Computed values

According to r2SCAN meta-GGA, a neutral vacant Cu site (9-fold site) in AgAlCu2 [P4mm, no. 99] (32-atom simulation cell) has an average outward movement of the atoms coordinating the defect site of -0.079 Å and a greatest distance moved by any host atom of 0.150 Å.
According to r2SCAN meta-GGA, a neutral vacant S site in Hg6S2Se3Te [P-4m2, no. 115] (24-atom simulation cell) has an average outward movement of the atoms coordinating the defect site of -0.028 Å and a greatest distance moved by any host atom of 1.107 Å.
At the r2SCAN meta-GGA level, a neutral Ru-on-La antisite (17-fold site) in La3Ru2Zn9 [C2/m, no. 12] (28-atom simulation cell) shows an average outward movement of the atoms coordinating the defect site of -0.133 Å and a greatest distance moved by any host atom of 0.967 Å.
At the r2SCAN meta-GGA level, a neutral vacant N site (site 4 of 8) in ordered In0.25Al0.75N [Pm, no. 6] (32-atom simulation cell) shows an average outward movement of the atoms coordinating the defect site of -0.019 Å and a greatest distance moved by any host atom of 0.184 Å.
According to r2SCAN meta-GGA, a neutral Ag vacancy (site 4 of 7) in Ag14SnGe [Amm2] (32-atom cell) has an average outward movement of the atoms coordinating the defect site of -0.028 Å and a greatest distance moved by any host atom of 0.054 Å.
According to r2SCAN+D3(BJ), a neutral Se vacancy (site 3 of 8) in Ta2Sn3S2Se8 [P3m1] (45-atom cell) has an average outward movement of the atoms coordinating the defect site of 0.421 Å and a greatest distance moved by any host atom of 0.512 Å.
At the r2SCAN meta-GGA level, a neutral Ge-on-C antisite in CGe5Si2 [Cmm2, no. 35] (32-atom simulation cell) shows an average outward movement of the atoms coordinating the defect site of 0.371 Å and a greatest distance moved by any host atom of 0.395 Å.
At the r2SCAN meta-GGA level, a neutral vacant Ba site in Au2BaGaSi [P4/nmm, no. 129] (30-atom simulation cell) shows an average outward movement of the atoms coordinating the defect site of -0.066 Å and a greatest distance moved by any host atom of 0.157 Å.
At the r2SCAN meta-GGA level, a neutral vacant N site (site 1 of 2) in NSc2 [R-3m, no. 166] (24-atom simulation cell) shows an average outward movement of the atoms coordinating the defect site of 0.066 Å and a greatest distance moved by any host atom of 0.066 Å.
According to r2SCAN meta-GGA, a neutral vacant O site (site 5 of 10) in HfO10Sc4Ti [Cm, no. 8] (48-atom simulation cell) has an average outward movement of the atoms coordinating the defect site of 0.001 Å and a greatest distance moved by any host atom of 0.105 Å.
At the r2SCAN meta-GGA level, a neutral vacant As site in filled skutterudite As12LaOs4 (34-atom simulation cell) shows an average outward movement of the atoms coordinating the defect site of 0.137 Å and a greatest distance moved by any host atom of 0.227 Å.
At the r2SCAN meta-GGA level, a neutral vacant I site in Bi2ILaO4 [P4/mmm, no. 123] (32-atom simulation cell) shows an average outward movement of the atoms coordinating the defect site of 0.006 Å and a greatest distance moved by any host atom of 0.013 Å.
According to r2SCAN meta-GGA, a neutral V vacancy in Zr2VPt [P4/mmm] (32-atom cell) has an average outward movement of the atoms coordinating the defect site of -0.078 Å and a greatest distance moved by any host atom of 0.078 Å.
According to r2SCAN meta-GGA, a neutral Ca-on-Pt antisite in CaP2Pt4 [P4_2/mnm, no. 136] (28-atom simulation cell) has an average outward movement of the atoms coordinating the defect site of 0.108 Å and a greatest distance moved by any host atom of 0.430 Å.
At the r2SCAN meta-GGA level, a neutral Cu vacancy (next to 8 Al and 3 Co) in RuCoCu2Al6 [P3m1] (30-atom cell) shows an average outward movement of the atoms coordinating the defect site of 0.009 Å and a greatest distance moved by any host atom of 0.144 Å.
According to r2SCAN meta-GGA, a neutral vacant Se site (next to 2 Mg, 3 Na and 1 Zr) in MgNa2Se4Zr [P2/m, no. 10] (32-atom simulation cell) has an average outward movement of the atoms coordinating the defect site of 0.236 Å and a greatest distance moved by any host atom of 0.388 Å.
At the r2SCAN meta-GGA level, a neutral vacant Te site (8-fold site) in AlNi6Te2 [Cm, no. 8] (36-atom simulation cell) shows an average outward movement of the atoms coordinating the defect site of -0.088 Å and a greatest distance moved by any host atom of 0.109 Å.
At the r2SCAN meta-GGA level, a neutral O vacancy (site 2 of 3) in Sn3GeO8 [C222] (36-atom cell) shows an average outward movement of the atoms coordinating the defect site of 0.024 Å and a greatest distance moved by any host atom of 0.291 Å.
At the r2SCAN meta-GGA level, a neutral vacant As site (9-fold site) in As4Ni3PdTiZr2 [P1, no. 1] (33-atom simulation cell) shows an average outward movement of the atoms coordinating the defect site of -0.137 Å and a greatest distance moved by any host atom of 0.470 Å.
At the r2SCAN meta-GGA level, a neutral vacant Ga site (site 1 of 3) in ordered In0.625Ga0.375As [Pm, no. 6] (32-atom simulation cell) shows an average outward movement of the atoms coordinating the defect site of -0.166 Å and a greatest distance moved by any host atom of 0.300 Å.
According to r2SCAN meta-GGA, a neutral Fe-on-Ni antisite in Fe2CoNi [Cm] (36-atom cell) has an average outward movement of the atoms coordinating the defect site of 0.019 Å and a greatest distance moved by any host atom of 0.081 Å.
According to r2SCAN meta-GGA, a neutral Al-on-In antisite in Hf9In2Al [P4/mmm] (24-atom cell) has an average outward movement of the atoms coordinating the defect site of -0.029 Å and a greatest distance moved by any host atom of 0.045 Å.
According to r2SCAN meta-GGA, a neutral La vacancy (next to 4 La and 12 Ni) in La3ScNi8 [Cm] (36-atom cell) has an average outward movement of the atoms coordinating the defect site of -0.080 Å and a greatest distance moved by any host atom of 0.646 Å.
According to r2SCAN+D3(BJ), a neutral Mo vacancy (next to 6 Se) in WMo3Se7Te [Pm] (24-atom cell) has an average outward movement of the atoms coordinating the defect site of 0.015 Å and a greatest distance moved by any host atom of 0.442 Å.